Computed values

## MgBi2O6 in P42/mnm, (001) surface, 14.7 Å film
DFT (LDA) results
remark: doubtful: it includes the strain energy of another functional's geometry
surface formation energy: 2.03 J m⁻²

## (110) Zr6C3O2 surface in C2/m, #12, 4.7 Å thin film
BEEF-vdW results
remark: doubtful: it includes the strain energy of another functional's geometry
surface formation energy: 2.38 J m⁻²

## (110) PtRh2Ir surface in P4/mmm, #123, 9.6 Å thin film
PET-OMAD-S (machine-learned potential) results
surface formation energy: 2.65 J m⁻²

## (11-20) V2BaF6 surface in P-31m, #162, 11.0 Å thin film
DFT (r2SCAN) results
remark: not the ground state
surface formation energy: 0.71 J m⁻²

## (100) In2BP3 surface in I-4m2, #119, 7.5 Å thin film
hybrid DFT (HSE06) results
remark: doubtful: it includes the strain energy of another functional's geometry
surface formation energy: 0.53 J m⁻²

## (10-10) CoIr surface in P-3m1, #164, 9.2 Å thin film
PET-OMat-S (machine-learned potential) results
surface formation energy: 2.23 J m⁻²

## (0001) Zr2HfAl4C6 surface in R-3m, #166, 16.3 Å thin film
HSEsol results
remark: doubtful: it includes the strain energy of another functional's geometry
surface formation energy: 1.27 J m⁻²

## (110) InIr4Sc5 surface in P4/mmm, #123, 4.4 Å thin film
vdW-DF2 results
remark: doubtful: it includes the strain energy of another functional's geometry
surface formation energy: 1.14 J m⁻²

## Na2AgCl3 in I4/mmm, (001) surface, 8.3 Å film
hybrid DFT (HSE06) results
surface formation energy: 0.14 J m⁻²

## (100) Y2MgSe3 surface in I4/mmm, #139, 7.9 Å thin film
DFT (r2SCAN) results
surface formation energy: 0.94 J m⁻²

## (010) Rh5Cr surface in Cmmm, #65, 11.2 Å thin film
DFT (r2SCAN) results
surface formation energy: 2.45 J m⁻²

## (110) AgTiZr surface in P4/nmm, #129, 9.8 Å thin film
r2SCAN+D3(BJ)-ATM results
surface formation energy: 1.98 J m⁻²